Simulation summary

formula	symmetry	theory	remark	theoretical electronic band gap [eV]
LiFeP	P4/nmm	SCAN	-	0.00
InSbSeTe2	R3m	optB88-vdW	doubtful: so small a gap may close between the k-points	0.09